formula & space group & case & theory & electron affinity [eV] \\
\hline
CdO & Pm-3n & (001) surface, 11.4 Å film & r²SCAN & 5.37 \\
InGa4Sb5 & Imm2 & (100) surface, 6.6 Å film & PBEsol & 4.63 \\